a-InGaZnO (In:Ga:Zn = 1:2:1), Ga atom (bonded to 5 O; 3.33 Å from the defect) at an O vacancy holding two H (charge +2; as one H on metal and a hydroxyl; the missing O was bonded to 2 In, 1 Ga and 1 Zn; nearest metals Zn at 2.0 Å, In at 2.2 Å, In at 2.3 Å, Ga at 2.5 Å and In at 3.4 Å) by LAK on r²SCAN geometries (remark: such values missed their lab check; a learned potential made the glass) -> quadrupole coupling C_Q of ⁷¹Ga 13.4 MHz
the reaction Ru(C2H5)Cp(CO)2* → Ru(C2H4)Cp(CO)2* + H* on Ru(10-11) by harmonic transition-state theory on r²SCAN+rVV10//rev-vdW-DF2 (remark: the same calculation in rev-vdW-DF2 missed its lab check on barriers; the barrier may be far too high, as the path may not begin at the reactant's lowest pose) -> log10 of the forward rate constant in s⁻¹ (200 °C) 5.7, log10 of the forward rate constant in s⁻¹ (300 °C) 7.0, log10 of the forward rate constant in s⁻¹ (400 °C) 7.8
In–As bond scission in InCl₂(H₂O)-AsH₂, a molecular model of InAs, via acidic hydrolysis with H₃O⁺ in water, reactants plus 3 explicit H2O, etchant conc. 1 M, hydrolysis route by ωB97M-V/C-PCM//B3LYP-D4 (remark: this method missed its lab check; the change with temperature is unreliable; the metal has fewer neighbors than in many solids, so may react far more easily than its film; the metal may hold too few waters; ωB97M-V's barriers on metals are below measured ones) -> log10 of the Eyring rate per bond in s⁻¹ (80 °C, 1 mol/L of etchant) -0.3, log10 of the Eyring rate per bond in s⁻¹ (160 °C, 1 mol/L of etchant) 0.3
aluminum nitride, B–vacancy complex (B_Al–Va_N), charge +2, spin 1/2, about Cs symmetry, nucleus: N with 4 Al at 1.84 to 1.91 Å, 1.84 Å from the atom with the most spin, mean of 2 alike by DD-PBE0 on HSE06 geometries -> isotropic ¹⁴N hyperfine coupling a 6.54 MHz, axial ¹⁴N hyperfine coupling b (A∥ = a + 2b) 1.62 MHz, quadrupole coupling eQVzz/h of ¹⁴N 0.35 MHz, net spin on the atom (in its Voronoi cell) 0.032 electrons
Br transfer from adsorbed SiBr₂N(CH₃)₂ to the Si/Ti-terminated C54-TiSi₂(131) surface (unit cell with a < b < c) to give SiBrN(CH₃)₂* and Br* by harmonic transition-state theory on RPBE//rev-vdW-DF2 (remark: a bond is so stretched that an adsorbate may be little more than its pieces; the path may not begin at the reactant's pose) -> log10 of the forward rate constant in s⁻¹ (200 °C) 9.2, log10 of the forward rate constant in s⁻¹ (300 °C) 9.5, log10 of the forward rate constant in s⁻¹ (400 °C) 9.7
non-crystalline Ga-Zn oxide of metal composition Ga:Zn = 2:1, O atom (bonded to 2 Ga and 1 Zn; 3.87 Å from the defect) at interstitial H (charge +1; as a hydroxyl; nearest metals Zn at 2.4 Å, Ga at 2.4 Å, Ga at 2.5 Å, Zn at 2.6 Å and Ga at 2.7 Å) by HSE06 on r²SCAN geometries (remark: such values missed their lab check; a learned potential made the glass) -> quadrupole coupling C_Q of ¹⁷O 4.82 MHz
ordered Hf₀.₅Zr₀.₅O₂ in Pc, monoclinic, C–H complex (C_O–Hᵢ), O site, CN = 1 Hf + 2 Zr, ⟨d⟩ = 2.11 Å, M = 0 μB (q = +3) and 1 μB (q = +2), metastable geometry for q = +2 by DFT-HSE06 (remark: it has rearranged away from the named sites; one charge is never the lowest (negative U); such energies were too low in their lab check) -> vertical emission energy if radiative (electron capture at charge +3) 0.22 eV, vertical photoionization energy (electron release from charge +2) 5.15 eV
Si₂Cl₆* → SiCl₂SiCl₃* + Cl* on Si-terminated tetragonal MoSi₂(112) with 6.5 Cl/nm² preadsorbed, periodic surface cell of 1.24 square nanometres by RPBE//rev-vdW-DF2 (remark: the surface itself rearranges; the saddle has no imaginary mode on a rigid slab; the layer rearranges into a higher form than its reference, and a lower one may exist; may include a further rebuilding of the surface; the barrier may be too low, as DFT didn't follow the whole path; the reactant is unbound in this method, so this means little) -> activation barrier from the adsorbed reactant 2.44 eV
Ga,P-codoped polar orthorhombic Hf₀.₅Zr₀.₅O₂ (Pca2₁) with 3.12% Ga and 3.12% P on the cation sites, no applied stress, one SQS realization with cell contents Hf₁₅Zr₁₅GaPO₆₄ by DFT-HSE06 (remark: not checked against measurements) -> mean optical permittivity 4.46
4H-silicon carbide in P6₃mc, hexagonal, P on the C site neighboring vanadium on the Si site, 4H polytype, charge +1, spin 1/2, on the quasi-cubic site of C and the quasi-cubic site of Si, about Cs symmetry, nucleus: C with 3 Si at 1.86 Å and 1 V at 1.96 Å, 1.96 Å from the atom with the most spin, mean of 2 alike by DFT-HSE06 -> isotropic ¹³C hyperfine coupling a -14.2 MHz, axial ¹³C hyperfine coupling b (A∥ = a + 2b) 2.86 MHz, net spin on the atom (in its Voronoi cell) 0.004 electrons, net s spin on the atom (in its PAW sphere) -0.002 electrons, net p spin on the atom (in its PAW sphere) -0.006 electrons
transition state for the gas-phase protolysis reaction RhF₆ + CH₃OH → Rh(CH₃O)F₅ + HF, doublet reaction channel by ωB97X-D3(BJ) (remark: spin-contaminated) -> H-F distance (forming bond) 0.94 Å, H-F Mayer bond order (forming bond) 0.91
inward diffusion of O at the W(110) surface, the most weakly bound atom of an adsorbed layer of 10.5 O atoms/nm² (6 per cell), with the others left on the surface, from its most stable site on the surface to that up to 2.15 Å deep by rev-vdW-DF2 (remark: not checked against measurements; rough, as the saddle is mainly a motion of other atoms; the saddle leads to a state with another adatom moved) -> zero-point correction to the barrier 0 eV, rate prefactor (300 °C) 5.2e+12 s⁻¹
BCl₃ precursor or reactant on an unpassivated β-Si₃N₄(10-10) surface, not dissociated, surface concentration 0.76E14 cm-2 by r²SCAN+rVV10 (remark: at best metastable, as a reacted form is lower in r2SCAN+rVV10; a bond of the surface opens) -> deformation energy of the surface 1.56 eV, deformation energy of the adsorbate 2.59 eV, interaction energy of the deformed adsorbate and surface -5.31 eV, nonlocal dispersion term of the adsorption energy -0.32 eV, zero-point energy change on adsorption 0.03 eV, highest harmonic wavenumber of the adsorbate 1008 cm-1
amorphous In-Zn oxide (In:Zn = 1:2), Zn atom (bonded to 4 O; 3.14 Å from the defect) at an O vacancy with one H 2.4 Å away (charge -1; as H on metal; the missing O was bonded to 2 In and 2 Zn; the metals nearest to the vacant site are In at 1.8 Å, Zn at 2.2 Å, In at 2.4 Å, Zn at 2.4 Å and Zn at 3.5 Å) by DFT-r2SCAN (remark: such values missed their lab check; a learned potential made the glass; it may ionize in a larger cell; metals trap two of the electrons, and in HSE06 such forms are almost never as stable as charge +1; the sign means little, as η is near 1) -> quadrupole coupling C_Q of ⁶⁷Zn -18.5 MHz, field-gradient asymmetry η 0.98
a shorted capacitor of polar (Pca21) Hf0.5Zr0.5O2 (001) between Mo(110) electrodes, 8 cation planes thick, ordered alloy, bcc Mo strained to fit the film, abrupt single-domain model, polarization counted from cubic fluorite, with Zn in place of all the outermost cations and 1 O removed for each outermost cation at its top interface, at the top electrode by RPBE on r²SCAN+rVV10 geometries (remark: the same calculation in r2SCAN+rVV10 missed its lab check; includes any change in the interface's bonding) -> change in the electron barrier on polarization switching (pointing away from the electrode minus toward it) 0.65 eV
SiO₂(101) (α-cristobalite, 4.9 single silanols/nm²), loss peak (mostly the O-H stretch of OH bonded to Zr; the higher in wavenumber of 2 such) in the infrared difference spectrum (after less before, reacting groups only, field normal to the surface, 20 cm-1 line width) of the step Zr-O-H* + Hf(NMe2)4 → Zr-O-Hf(NMe2)3* + HNMe2 (earlier: ZrCl4 binds at O-H and loses Cl as HCl, then H2O replaces the grafted group's Cl with OH, releasing HCl (three times)), slab model with a cell area of 1.6 nm² by r²SCAN+rVV10 (remark: such values missed their lab check in r2SCAN+rVV10; the product may have lower forms) -> harmonic wavenumber 3917 cm-1
Ti at the coincidence interface of Mo(110) with Ti(0001), solute coverage 1 atom per 1.05 nm², 15:14 coincidence cell, 0.4° rotation, Ti strained 1.4% and -0.6% by RPBE (remark: the same calculation in r2SCAN missed its lab check; an idealized interface, with no sites tried inside the Ti; the partner has distorted; a lower, rearranged form isn't counted; the host has moments that may be an artifact) -> Rice-Wang change in the work of separation per solute atom (negative if embrittling) (solute on the Mo fracture surface) -0.24 eV
Te solute at the CSL-matched Cu(111)‖Ru(0001) interface, solute coverage 1 atom per 0.72 nm², 13:12 coincidence cell, 16.1° rotation, Ru strained -2.7% and -2.7% by RPBE (remark: the same calculation in r2SCAN missed its lab check; an idealized interface, with no sites tried inside the Ru; the conductor would break within itself first) -> Rice-Wang change in the work of separation per solute atom (negative if embrittling) (solute on the Ru fracture surface) -2.76 eV
cubic yttrium oxide, Hf–Hf complex (Hf_Y–Hf_Y), charge -1, spin 1/2, on the Y site with 6 O at a mean 2.28 Å and the Y site with 6 O at a mean 2.28 Å, about C1 symmetry, nucleus: Y with 6 O at 2.28 to 2.36 Å, 3.84 Å from the atom with the most spin by DD-PBE0 on HSE06 geometries (remark: hardly checked against measurements for such a metal; the orbital term is left out, and may be large; the isotropic part lacks core polarization) -> isotropic ⁸⁹Y hyperfine coupling a -28.3 MHz, axial ⁸⁹Y hyperfine coupling b (A∥ = a + 2b) -1.69 MHz
individual titanium atom adsorbed on the (111) surface of copper under an equibiaxial compressive strain of 3% by RPBE (remark: not checked against measurements) -> hopping diffusion barrier in the easiest direction 0.010 eV
gaseous SiCl2(OSiH3), name: dichloro(siloxo)silicon by binary-encounter-Bethe (BEB) theory on Hartree-Fock orbitals with an ωB97M-V threshold (remark: this method missed its lab check) -> peak total electron-impact ionization cross section 13.7 Å²
non-crystalline In-Ga oxide of metal composition In:Ga = 3:1, O atom (neighbours Ga at 1.78 Å (which has 3 O), In at 2.07 Å (6 O), In at 2.22 Å (6 O); H at 2.26 Å; 1.92 Å from the defect) at an O vacancy with one H 3.9 Å away (charge 0; as H on metal; the missing O was bonded to 1 In and 2 Ga; the metals nearest to the vacant site are Ga at 1.4 Å, In at 2.2 Å, In at 2.5 Å, In at 2.6 Å and In at 3.6 Å) by LAK on r²SCAN geometries (remark: a learned potential made the glass; this form is never the stable one in HSE06) -> net s spin on the atom (in its PAW sphere) 0.004 electrons, net p spin on the atom (in its PAW sphere) 0.097 electrons
initially bare amorphous Al2O3, after replacing 7.2 O per nm² by S, 1.11 nm² cell by r²SCAN+rVV10 (remark: a rebuilt layer, which a real surface needn't reach; one patch of a glass that a learned potential made) -> mean Bader charge before the modification (surface Al bonded to 1 S of the added atoms) 2.57 e, mean Bader charge after the modification (surface Al bonded to 1 S of the added atoms) 2.54 e, mean length of the intact back bonds to O before the modification (surface Al bonded to 1 S of the added atoms) 1.785 Å, mean length of the intact back bonds to O after the modification (surface Al bonded to 1 S of the added atoms) 1.783 Å
amorphous In-Ga oxide (In:Ga = 1:5), Ga atom (bonded to 4 O; 3.65 Å from the defect) at interstitial H (charge +1; as a hydroxyl; nearest metals Ga at 2.4 Å, Ga at 2.5 Å, Ga at 2.6 Å, Ga at 3.0 Å and Ga at 3.4 Å) by DFT-r2SCAN (remark: not checked against measurements; a learned potential made the glass; without the cell's charged background, about 0.2 eV higher per unit of positive charge; with the core hole its sign may differ) -> initial-state Ga 1s binding-energy shift (relative to its element's mean in the defect-free film) 0.17 eV, initial-state Ga 1s binding-energy shift (relative to the same atom without the defect) 0.02 eV